Q: What does r2SCAN+D3(BJ)-ATM give for Sr3Bi2O8 [R-3m]?
A: The mean electron effective mass is 0.33 electron masses.

Task: estimate the GGA-PBEsol result for NaSrP [F-43m].
Answer: mean electron effective mass 0.21 electron masses

Q: What does vdW-DF-cx give for ScAgO2 [P63/mmc] (+1% equibiaxial strain in (0001))?
A: The mean electron effective mass is 0.57 electron masses.

Task: estimate the rMGGAC result for MgZn2CdSTe3 [Pm].
Answer: mean electron effective mass 0.23 electron masses

Task: estimate the HSE result for Ag2MgHgF6 [R-3].
Answer: mean electron effective mass 0.49 electron masses

Task: estimate the LDA result for Na3HF2 [Immm].
Answer: mean electron effective mass 0.69 electron masses

Task: estimate the HLE16 result for ordered Ga0.625Al0.375P [R3m].
Answer: mean electron effective mass 0.24 electron masses

Task: estimate the PBEsol+D3(BJ) result for Zn2Sn2P3Sb [C2].
Answer: mean electron effective mass 0.06 electron masses

Q: What does r²SCAN give for Al4BNP4 [R3m]?
A: The mean electron effective mass is 0.27 electron masses.

Task: estimate the TASK result for LiZrRuBi [F-43m].
Answer: mean electron effective mass 0.29 electron masses

Task: estimate the GGA-PBEsol result for Ga6N5As [P31m].
Answer: mean electron effective mass 0.12 electron masses

Task: estimate the GGA-PBEsol result for CsAgF2 [R-3m].
Answer: mean electron effective mass 0.91 electron masses

Q: What does GGA-PBEsol give for Rb5AgO2Te [P4/mmm]?
A: The mean electron effective mass is 0.48 electron masses.

Task: estimate the r²SCAN result for RbCuCl2 [P4/nmm].
Answer: mean electron effective mass 0.35 electron masses

Task: estimate the WC result for HgZn2SeTe2 [Imm2] (remark: doubtful: the gap is so narrow that the bands may be inverted).
Answer: mean electron effective mass 0.03 electron masses

Task: estimate the MS0 result for Cs2AlF5 [P4/mmm].
Answer: mean electron effective mass 0.67 electron masses